Calculated properties

According to r2SCAN, Mg9In2Al in P4/mmm has a reflectance (450 nm) of 84 %, a reflectance (550 nm) of 82 %, a reflectance (633 nm) of 83 % and a reflectance (650 nm) of 83 %.

According to r2SCAN, Ca2InGe2 in P4/mbm has a reflectance (450 nm) of 49 %, a reflectance (550 nm) of 48 %, a reflectance (633 nm) of 49 % and a reflectance (650 nm) of 50 %.

According to r2SCAN, Sr3Au2Zn3 in Cmcm has a reflectance (450 nm) of 56 %, a reflectance (550 nm) of 64 %, a reflectance (633 nm) of 71 % and a reflectance (650 nm) of 72 %.

At the r2SCAN level, Pd2PtGe in P4/mmm shows a reflectance (450 nm) of 65 %, a reflectance (550 nm) of 67 %, a reflectance (633 nm) of 66 % and a reflectance (650 nm) of 64 %.

At the r2SCAN level, CuAg6Zn5 in Immm shows a reflectance (450 nm) of 62 %, a reflectance (550 nm) of 68 %, a reflectance (633 nm) of 86 % and a reflectance (650 nm) of 89 %.

According to r2SCAN, Li2LaTa2O7 in I4/mmm has a reflectance (450 nm) of 7 %, a reflectance (550 nm) of 7 %, a reflectance (633 nm) of 13 % and a reflectance (650 nm) of 19 %.

At the r2SCAN level, Ti3Mn2Co in P4/mmm shows a reflectance (450 nm) of 55 %, a reflectance (550 nm) of 52 %, a reflectance (633 nm) of 52 % and a reflectance (650 nm) of 52 %.

At the r2SCAN level, Zr6RuBi2 in P-62m shows a reflectance (450 nm) of 47 %, a reflectance (550 nm) of 51 %, a reflectance (633 nm) of 54 % and a reflectance (650 nm) of 54 %.

According to r2SCAN, Ti4In2BN in P-3m1 has a reflectance (450 nm) of 49 %, a reflectance (550 nm) of 52 %, a reflectance (633 nm) of 51 % and a reflectance (650 nm) of 53 %.

At the r2SCAN level, antifluorite Be2B in Fm-3m shows a reflectance (450 nm) of 95 %, a reflectance (550 nm) of 96 %, a reflectance (633 nm) of 96 % and a reflectance (650 nm) of 96 %.

At the r2SCAN level, Th3Ir2Ge4 in C2/m shows a reflectance (450 nm) of 47 %, a reflectance (550 nm) of 46 %, a reflectance (633 nm) of 47 % and a reflectance (650 nm) of 48 %.

According to r2SCAN+rVV10, BaMgPd in Cmcm has a reflectance (450 nm) of 49 %, a reflectance (550 nm) of 47 %, a reflectance (633 nm) of 57 % and a reflectance (650 nm) of 58 %.

At the r2SCAN+rVV10 level, TaPt2Se3 in P21/m shows a reflectance (450 nm) of 42 %, a reflectance (550 nm) of 39 %, a reflectance (633 nm) of 38 % and a reflectance (650 nm) of 38 %.

According to r2SCAN, HfCu8Au3 in R3m has a reflectance (450 nm) of 60 %, a reflectance (550 nm) of 58 %, a reflectance (633 nm) of 58 % and a reflectance (650 nm) of 59 %.

According to r2SCAN+rVV10, Ag4SbTe4 in C2/m has a reflectance (450 nm) of 57 %, a reflectance (550 nm) of 51 %, a reflectance (633 nm) of 44 % and a reflectance (650 nm) of 44 %.

At the r2SCAN level, V6FeAl in Pm-3 shows a reflectance (450 nm) of 59 %, a reflectance (550 nm) of 64 %, a reflectance (633 nm) of 66 % and a reflectance (650 nm) of 67 %.

According to r2SCAN, LaPtCuGa2 in P4/nmm has a reflectance (450 nm) of 49 %, a reflectance (550 nm) of 57 %, a reflectance (633 nm) of 64 % and a reflectance (650 nm) of 64 %.

At the r2SCAN level, Pd2Au3Ga2 in C2/m shows a reflectance (450 nm) of 48 %, a reflectance (550 nm) of 52 %, a reflectance (633 nm) of 62 % and a reflectance (650 nm) of 66 %.

At the r2SCAN level, PtRh2Te2 in Ibam shows a reflectance (450 nm) of 53 %, a reflectance (550 nm) of 53 %, a reflectance (633 nm) of 55 % and a reflectance (650 nm) of 56 %.

At the r2SCAN level, MgNbPd6 in P4/mmm shows a reflectance (450 nm) of 62 %, a reflectance (550 nm) of 63 %, a reflectance (633 nm) of 63 % and a reflectance (650 nm) of 63 %.

At the r2SCAN level, La2GaSi in Amm2 shows a reflectance (450 nm) of 50 %, a reflectance (550 nm) of 47 %, a reflectance (633 nm) of 47 % and a reflectance (650 nm) of 47 %.

According to r2SCAN, Ta2Pd8Ga in Immm has a reflectance (450 nm) of 58 %, a reflectance (550 nm) of 56 %, a reflectance (633 nm) of 55 % and a reflectance (650 nm) of 55 %.

According to r2SCAN, Sr2CuP2 in C2/m has a reflectance (450 nm) of 36 %, a reflectance (550 nm) of 37 %, a reflectance (633 nm) of 36 % and a reflectance (650 nm) of 37 %.

According to r2SCAN, VRuRh6 in P4/mmm has a reflectance (450 nm) of 76 %, a reflectance (550 nm) of 77 %, a reflectance (633 nm) of 76 % and a reflectance (650 nm) of 76 %.